DFT results

orthorhombic GaB2AsSb2 (Imm2) by HSE06@PBE → calculated bandgap 0.95 eV
rutile manganese difluoride (P4_2/mnm) by DFT-PBE → maximum spin magnetic moment on a single atom 4.155 μB [experiment: ordered moment = 4.98 μB (rutile, for Mn, extrapolated to 0 K)]
trigonal Mg3SbBi (P3m1), +0.8% biaxial strain in the (0001) plane by DFT-PBEsol (remark: without LO-TO splitting) → highest phonon wavenumber at q = 0 (without LO–TO splitting) 237 cm-1
trigonal InAl3N4 (P3m1), at 10 GPa by DFT-PBEsol → volume per atom 11.1 Å³/atom
orthorhombic Ag2InAl3 (Fmm2) by DFT-PBEsol → electronic density of states near the Fermi level (within about 0.2 eV) 0.379 states/eV per atom
orthorhombic YSbO4 (Cmmm), at 7.5 GPa by PBE0 → calculated bandgap 3.88 eV
orthorhombic Zr2TiC3 (Immm) by DFT (r2SCAN) → electronic density of states near the Fermi level (within about 0.2 eV) 0.133 states/eV per atom
Mg2CdZnO4 (R3m) by SevenNet-l3i5 (machine-learned potential) → stiffness matrix element C44 57.89 GPa, Poisson's ratio (Voigt–Reuss–Hill average) 0.308, isotropic aggregate VP 6.509 km s⁻¹, transverse elastic wave velocity in the polycrystal 3.426 km s⁻¹, elastic Debye temperature θD 517.2 K
Ga2PAs (Pmn21) by mBJ → hole effective mass (harmonic mean over directions) 0.265 m0
monoclinic WMoTe4 (P2_1/m), +4.5% uniaxial strain along [100] by PBE+D3(BJ) → maximum first-shell bond length around molybdenum 2.972 angstrom, strain averaged over the two transverse directions -1.384 %
orthorhombic ZrAg5Sn2 (Pmm2), +1% biaxial strain in the (100) plane by DFT (LDA) → volume per atom 18.6 Å³/atom
lonsdaleite (carbon), -2% biaxial strain in the (0001) plane by HSE06@PBE → calculated bandgap 4.13 eV [experiment: unstrained C (diamond, Fd-3m): band gap = 5.4 eV (0 K)]